[r2SCAN on PBEsol geometries] copper in Fm-3m, germanium replacing copper at the pure edge (1/2)⟨110⟩ dislocation, slip vector 1/2⟨110⟩ on (111), line sense along ⟨112⟩, one defect per 8.7 Å of dislocation length (remark: this method missed its lab check): defect–dislocation interaction energy, with attraction counted as positive = 0.16 eV
[HSE06 on r2SCAN geometries] amorphous In-Ga-Zn-O (In:Ga:Zn = 4:1:1), In atom (bonded to 6 O; 3.47 Å from the defect) at interstitial H (charge -1; as a hydroxyl; nearest metals Ga at 2.4 Å, In at 2.6 Å, In at 2.7 Å, In at 2.8 Å and In at 3.2 Å) (remark: such values missed their lab check, which had only other elements; a learned potential made the glass; metals trap two of the electrons, and in HSE06 such forms are almost never as stable as charge +1; includes a lasting rearrangement of the glass): ¹¹⁵In quadrupolar coupling constant C_Q = 211 MHz